Simulation summary

Compound & Space group & Method & Formation energy [eV/atom] \\
\hline
rhombohedral gadolinium copper oxide (GdCuO$_{2}$) & No. 166 & DFT (r2SCAN) & -2.50 \\